1. aqueous half-reaction [Ru(NH2OH)(H2O)5]³⁺ + e⁻ ⇌ [Ru(NH2OH)(H2O)5]²⁺, ligand, in any protonation state: hydroxylamine: ωB97M-V/SMD//B3LYP-D4 with no outer waters and a literature proton hydration energy (remark: this method missed its lab check; the method's mean absolute error on like measurements is 0.49 V) E°_red (vs. SHE) 1.08 V